First-principles data

According to DFT-PBEsol, Cs2Ca2PAs (P4mm) has an elastic modulus C13 of 14.88 GPa, an elastic modulus C33 of 35.79 GPa, an elastic modulus C44 of 7.17 GPa and a Hill-averaged Poisson ratio of 0.276.
According to DFT-PBEsol, CsIBr2 (R-3m) has an elastic modulus C13 of 3.95 GPa, an elastic modulus C33 of 23.47 GPa, an elastic modulus C44 of 4.77 GPa, a Hill-averaged Poisson ratio of 0.284, a polycrystalline longitudinal elastic wave velocity vl of 1.964 km s⁻¹ and a vt (polycrystal) of 1.079 km s⁻¹.
At the DFT-PBEsol level, LaY2Cu (P4/mmm) shows an elastic modulus C13 of 34.36 GPa, an elastic modulus C33 of 55.56 GPa, an elastic modulus C44 of 32.24 GPa, a Hill-averaged Poisson ratio of 0.275, a polycrystalline longitudinal elastic wave velocity vl of 3.626 km s⁻¹ and a vt (polycrystal) of 2.018 km s⁻¹.
According to DFT-PBEsol, Ti3Si5C8 (P3m1) has an elastic modulus C13 of 105.9 GPa, an elastic modulus C33 of 366.1 GPa, an elastic modulus C44 of 40.39 GPa and a Hill-averaged Poisson ratio of 0.317.